DFT results

clean Si(100)-p(2×2) with buckled dimers, band of the C-C stretch of CH bonded to two C and Hf (mixed with the bend of CH bonded to two C and Hf; the higher in wavenumber of 2 such; 2 modes per cell) at the reacting site after the step HfCp(NMe2)3 → Hf(C5H5)(NMe2)2* + NMe2*, A_cell = 1.2 nm² by PBEsol (remark: the product may have lower forms) => intensity-weighted harmonic frequency ΣI_iω_i/ΣI_i 1372 cm⁻¹
hydroxylated hexagonal La2O3(0001), with 10.0 OH per nm², band of the O-H stretch of weakly hydrogen-bonded OH bonded to two La (mixed with the O-H stretch of OH bonded to three La; one mode per cell), 1.2 nm² cell by PBEsol (remark: such values missed their lab check in r2SCAN+rVV10; one of several forms of this termination) => vibrational frequency in the harmonic approximation 3680 cm⁻¹
ZnTe, pair made of a zinc vacancy defect and aluminum at the zinc position, charge -1, Cs symmetry, local vibrational mode: the 3rd highest of 3 by r2SCAN => vibrational frequency in the harmonic approximation 289 cm⁻¹, harmonic wavenumber for a supercell of 64 lattice sites with single-k-point sampling 289 cm⁻¹
α-cristobalite SiO2(101) with 4.9 single silanols per nm², band of the antisymmetric Sn-N stretch of N bonded to two C and Sn (mixed with the skeletal bend at N bonded to two C and Sn; 2 modes per cell) at the reacting site after the step O-SiMe3* + Sn(NMe2)4 → O-Sn(NMe2)3* + SiMe3(NMe2) (earlier: SiMe3(NMe2) binds at O-H and loses NMe2 as HNMe2), 1.6 nm² cell by rev-vdW-DF2 (remark: such values missed their lab check in r2SCAN+rVV10; the product may have lower forms) => intensity-weighted harmonic frequency ΣI_iω_i/ΣI_i 503 cm⁻¹
AlN, aluminum interstitial, charge +3, Cs symmetry, local vibrational mode: the 2nd highest of 2, mostly of atoms other than the defect's Al, in a phonon gap by r2SCAN (remark: its lab check passed, but had no case like this) => vibrational frequency in the harmonic approximation 604 cm⁻¹
SH/H-terminated Ge(100)-(2×1) (one of each per dimer, all SH on the same side of the dimer row), gain peak (mostly the symmetric C-H stretch of CH3 bonded to N) in the infrared difference spectrum (after less before, reacting groups only, field normal to the surface, 20 cm-1 line width) of the step S-H* + Hf(NMe2)4 → S-Hf(NMe2)3* + HNMe2, A_cell = 1.3 nm² by r2SCAN+rVV10 (remark: the product may have lower forms) => vibrational frequency in the harmonic approximation 2945 cm⁻¹
4H-SiC (space group P63mc), Be on Si's site next to interstitial F, 4H polytype, charge -1, C1 symmetry, local vibrational mode: the 3rd highest of 5, in a phonon gap by r2SCAN (remark: its lab check passed, but had no case like this) => vibrational frequency in the harmonic approximation 713 cm⁻¹, harmonic vibrational frequency with carbon-13 substituted for carbon-12 at a neighbouring site 1.80 Å from the defect's beryllium atom 707 cm⁻¹
pristine Ru(0001), band of the rock of CH3 bonded to C (the highest in wavenumber of 4 such; one mode per cell) at the reacting site after the step AlMe2(OiPr) → AlMe(OiPr)* + Me*, A_cell = 1.0 nm² by rev-vdW-DF2 (remark: such values missed their lab check in r2SCAN+rVV10; the product may have lower forms) => vibrational frequency in the harmonic approximation 1140 cm⁻¹
β-Si3N4(10-10) with surface densities of 4.5 nm⁻² for NH2 and 4.5 nm⁻² for NH, band of the C-H stretch of CH3 bonded to N (the higher in wavenumber of 2 such; one mode per cell) at the reacting site after the step N-H* + Hf(NMe2)4 → N-Hf(NMe2)3* + HNMe2, A_cell = 1.3 nm² by r2SCAN+rVV10 (remark: such values missed their lab check in r2SCAN+rVV10; the product may have lower forms) => vibrational frequency in the harmonic approximation 3068 cm⁻¹, Morse-corrected vibrational frequency 2939 cm⁻¹, harmonic wavenumber with deuterium substituted for hydrogen 2265 cm⁻¹
surface-hydroxylated α-Al2O3(0001) with bridge-bonded OH at an areal density of 15.3 nm⁻², band of the bend of OH bonded to two Al (mixed with the symmetric N-C stretch of CH3 bonded to N; rock of CH3 bonded to N; the higher in wavenumber of 2 such; one mode per cell) at the reacting site before the step O-H* + O-SiMe2(NMe2)* → (O)2SiMe2* + HNMe2 (earlier: SiMe2(NMe2)2 binds at O-H and loses NMe2 as HNMe2), A_cell = 1.4 nm² by rev-vdW-DF2 (remark: such values missed their lab check in r2SCAN+rVV10) => vibrational frequency in the harmonic approximation 1001 cm⁻¹
InP, pair made of a phosphorus-on-indium antisite and a phosphorus-on-indium antisite, charge 0, C1 symmetry, local vibrational mode: the 11th highest of 15 found about its light atoms, in a phonon gap by r2SCAN (remark: its lab check passed, but had no case like this; further local modes may be missing) => vibrational frequency in the harmonic approximation 232 cm⁻¹
hafnon (HfSiO4), pair made of titanium at the hafnium position and boron at the silicon position, charge -1, C2v symmetry, local vibrational mode: the 4th highest of 4, mostly of atoms other than the defect's B, in a phonon gap by r2SCAN (remark: its lab check passed, but had no case like this) => vibrational frequency in the harmonic approximation 760 cm⁻¹, harmonic local-mode frequency with boron-10 substituted for the defect's boron-11 atom 761 cm⁻¹
H2S/zb-ZnS(110) (one molecule per top-layer Zn, 1/3 dissociated into SH and H), band of the S-H stretch of weakly hydrogen-bonded SH2 bonded to Zn (the highest in wavenumber of 4 such; one mode per cell), A_cell = 1.2 nm² by PBEsol => vibrational frequency in the harmonic approximation 2267 cm⁻¹
bare rutile TiO2(110), band of the skeletal bend at Ti bonded to six O (mixed with the symmetric Hf-O stretch of O bonded to Hf and two Ti; one mode per cell) at the reacting site after the step HfCl4 → HfCl3* + Cl*, A_cell = 1.1 nm² by r2SCAN+rVV10 (remark: such values missed their lab check in r2SCAN+rVV10; the product may have lower forms) => vibrational frequency in the harmonic approximation 705 cm⁻¹
Cu2O (space group #224), pair made of nitrogen at the oxygen position and chlorine at the oxygen position, charge 0, Cs symmetry, local vibrational mode: the highest of 2 found about its light atoms by HSE06 at r2SCAN's lattice (remark: its lab check passed, but had no case like this; the structure may be metastable in r2SCAN) => vibrational frequency in the harmonic approximation 732 cm⁻¹
amorphous InGaZnO4 surface with 6.9 OH groups per nm², band of the O-H stretch of OH bonded to Ga and In (one mode per cell) at the reacting site after the step O-H* + O-HfCl3* → (O)2HfCl2* + HCl (earlier: HfCl4 binds at O-H and loses Cl as HCl), A_cell = 1.2 nm² by PBEsol (remark: such values missed their lab check in r2SCAN+rVV10; one small patch, and a learned potential made the glass; the product may have lower forms) => vibrational frequency in the harmonic approximation 3691 cm⁻¹